First-principles data

Calculations on La₃Cu₄Sn₄ (I-43m) with WC (remark: doubtful: it includes the strain energy of another functional's geometry) yield a formation energy of -0.4 eV/atom. Calculations on W₄Nb₃ReSn₄ (Amm2) with DFT-PBEsol yield a formation energy of 0.0 eV/atom. Calculations on Y₂IrPd₃ (R-3m) with rSCAN (remark: doubtful: it includes the strain energy of another functional's geometry) yield a formation energy of -0.8 eV/atom. With DFT (LDA), we obtain for KNa₂Bi (Pmmn) (remark: doubtful: it includes the strain energy of another functional's geometry) a formation energy of -0.4 eV/atom. Calculations on ThSi2-type YSi2 (I41/amd) with RPA@r2SCAN yield a formation energy of -0.5 eV/atom. Calculations on AgSnAs (C2) with PET-OMat-S (machine-learned potential) yield a formation energy of 0.1 eV/atom. Calculations on Ru₅RhAl₆ (Cmmm) with PET-OMat-S (machine-learned potential) yield a formation energy of -0.7 eV/atom. Calculations on Ba₂MgBi₂ (Cmc2₁) with DFT (LDA) (remark: doubtful: it includes the strain energy of another functional's geometry) yield a formation energy of -0.9 eV/atom. With DFT (LDA), we obtain for Ca₂Pd₂Sn₃Ge (Cm) (remark: doubtful: it includes the strain energy of another functional's geometry) a formation energy of -0.7 eV/atom. With DFT-HSE06, we obtain for Zr6CSn (R-3) a formation energy of -0.4 eV/atom. With rVV10, we obtain for C8H6Br2N2 (Pca21) a formation energy of -0.1 eV/atom. With vdW-DF-cx, we obtain for Pb₄CdSeTe₄ (I4/mmm) (remark: doubtful: it includes the strain energy of another functional's geometry) a formation energy of -0.4 eV/atom. With DFT-PBEsol, we obtain for YAu₂Al (Fm-3m) a formation energy of -0.8 eV/atom. Calculations on BaBi2Sc2O7 (R32) with DFT-r2SCAN yield a formation energy of -2.5 eV/atom. Calculations on TaW₂BC (Pmc2₁) with MACE-MPA-0 (machine-learned potential) yield a formation energy of 0.0 eV/atom. With DFT-PBEsol, we obtain for MnCo₃Ni₂ (Amm2) a formation energy of 0.0 eV/atom. With DFT-PBEsol, we obtain for Zr₃Co₄Ge₂Si₂ (Immm) a formation energy of -0.8 eV/atom. Calculations on Sn₃SeTe₂ (C2/c) with MACE-MPA-0 (machine-learned potential) yield a formation energy of -0.3 eV/atom. With DFT-PBEsol, we obtain for Ti₄AlN₄ (I4/m) a formation energy of -1.6 eV/atom. With mBEEF, we obtain for Pt₂Ir₃Al₅ (P4/mmm) (remark: doubtful: it includes the strain energy of another functional's geometry) a formation energy of -1.1 eV/atom. Calculations on Re₃Fe₂Co₃ (Pm) with SevenNet-l3i5 (machine-learned potential) yield a formation energy of 0.1 eV/atom. Calculations on Zr₂PdSi₂ (P4/mbm) with r2SCAN+rVV10 (remark: doubtful: it includes the strain energy of another functional's geometry) yield a formation energy of -1.0 eV/atom. With DFT-HSE06, we obtain for Nb₂MoSiGe₅ (C2) a formation energy of -0.3 eV/atom. Calculations on Ca2HfTi3Ir4 (C222) with OFR2 (remark: doubtful: it includes the strain energy of another functional's geometry) yield a formation energy of -0.8 eV/atom. Calculations on BaSrCrNbO₆ (F-43m) (spins ferromagnetic) with RPA@r2SCAN yield a formation energy of -3.0 eV/atom. With DFT-PBEsol, we obtain for Co₂PtNi (P4/mmm) a formation energy of -0.1 eV/atom. With DFT-r2SCAN, we obtain for Zr₂IrNi (Amm2) a formation energy of -0.7 eV/atom. Calculations on Mg₂GaAl₂ (P2/m) with PET-MAD-S 1.6 (machine-learned potential) yield a formation energy of 0.0 eV/atom. Calculations on strontium scandate (Ama2) with DFT-HSE06 (remark: doubtful: two programs disagree under PBEsol) yield a formation energy of -3.3 eV/atom. Calculations on TiAuIn2 (P4/mmm) with MACE-MPA-0 (machine-learned potential) yield a formation energy of -0.2 eV/atom. With DFT-HSE06, we obtain for CoNi₃ (I4/mmm) (remark: doubtful: it includes the strain energy of another functional's geometry) a formation energy of -0.1 eV/atom. With optB86b-vdW, we obtain for Mn₂GeAl (P4/mmm) a formation energy of -0.1 eV/atom.